thermal ALD of Ru on Ru(0001) from Ru(C6H6)(tmm), then HI, then H2 (doses: 10 Pa for 2 s then 100 Pa for 10 s then 100 Pa for 10 s, with 5 s purges, tmm: trimethylenemethane) was studied in a mean-field microkinetic model on optB88-vdW//rev-vdW-DF2 (worse than guessing on published processes) (remark: this model missed its lab check; the model has no sink for the precursor's carbon, so any that stays limits growth; self-limited growth, with solid C favoured), where its net Ru growth per cycle (300 °C) equals 1.4 atoms/nm² and its net Ru growth per cycle (400 °C) equals 2.0 atoms/nm².

Within a mean-field microkinetic model on RPBE//rev-vdW-DF2 (worse than guessing on published processes), ABC-type thermal ALD of RuSi (A = Ru(CO)5, B = SiH4, C = H2) on the Ru/Si termination of CsCl-type RuSi(110) (doses: 10 Pa for 2 s then 100 Pa for 10 s then 100 Pa for 10 s, with 5 s purges) (remark: this model missed its lab check; growth from the precursor alone may be false; the model has no sink for the precursor's carbon, so any that stays limits growth; unlimited, CVD-like growth from an endless supply of gas, off the film's composition) is found to have a net Ru growth per cycle (200 °C) of 170 atoms/nm², a net Si growth per cycle (200 °C) of 260 atoms/nm², a net Ru growth per cycle (300 °C) of 1300 atoms/nm², a net Si growth per cycle (300 °C) of 1900 atoms/nm², a net Ru growth per cycle (400 °C) of 560 atoms/nm² and a net Si growth per cycle (400 °C) of 830 atoms/nm².